First-principles data

| formula | symmetry | method | result |
|---|---|---|---|
| C16H12N2S4 | P-1 | r2SCAN+rVV10 | hole mass 11° off [110] 0.89 m_0; effective hole mass along a direction 25° from the a axis 5.6 m_0; hole effective mass at 15° from the c* axis 8.5 m_0 |
| Ca2Si5N8 | P21 | r²SCAN | hole mass 17° off [10−1] 1.4 m_0; b-axis hole mass mh,b 5.4 m_0; effective mass of holes at 23° to the bc-plane normal 6.4 m_0 |
| CsMnO2 | C2/c | r2SCAN+U | effective mass of holes in the c direction 2.4 m_0; effective mass of holes normal to the (100) plane 22 m_0; b-axis hole mass mh,b 28 m_0 |
| C17H14BFN2O2 | P21 | r2SCAN+rVV10 | b-axis hole mass mh,b 1.7 m_0 |
| NaY(BH4)4 | Cmcm | r²SCAN | effective mass of holes in the a direction 2.3 m_0; effective mass of holes in the c direction 6.8 m_0; b-axis hole mass mh,b 17 m_0 |
| BaSr2O3 | P-3m1 | r²SCAN | ab-plane hole mass 1.8 m_0; effective mass of holes in the c direction 1.7 m_0 |
| N2TeSe2 | C2/m | r2SCAN+rVV10 | effective mass of holes in the a direction 0.54 m_0; b-axis hole mass mh,b 0.61 m_0 |
| InGaThBr6 | P-31c | r2SCAN+rVV10 | ab-plane hole mass 0.89 m_0; effective mass of holes in the c direction 2.5 m_0 |
| BiTaW2O10 | Amm2 | r²SCAN | effective mass of holes in the a direction 1.2 m_0; b-axis hole mass mh,b 3.8 m_0; effective mass of holes in the c direction 4.1 m_0 |
| Cs3Ho2TmSe6 | C2/m | r2SCAN+rVV10 | b-axis hole mass mh,b 0.54 m_0; effective mass of holes in the a direction 0.54 m_0; mh* (⊥ ab plane) 4.1 m_0 |
| Na4H2O | Pbam | r²SCAN | effective mass of holes in the c direction 1.0 m_0 |
| K3PaSi2O8 | P-3m1 | r²SCAN | ab-plane hole mass 6.5 m_0; effective mass of holes in the c direction 14 m_0 |
| Tl2MoCl6 | I4/mmm | r2SCAN+U+rVV10 | ab-plane hole mass 1.5 m_0; effective mass of holes in the c direction 7.1 m_0 |
| C13H13AgN4O4S | P-1 | r2SCAN+rVV10 | effective mass of holes at 11° to the bc-plane normal 8.6 m_0; effective hole mass along a direction tilted 22° from the c axis 17 m_0; hole effective mass mh* at 22° from [010] 29 m_0 |
| Rb3TlAc2O6 | C2/m | r²SCAN | effective hole mass along a direction 2° from the a axis 2.4 m_0; b-axis hole mass mh,b 2.4 m_0; hole effective mass at 2° from the c* axis 5.6 m_0 |
| Ca3AgHf3F20 | P63/m | r²SCAN | effective mass of holes in the c direction 0.21 m_0 |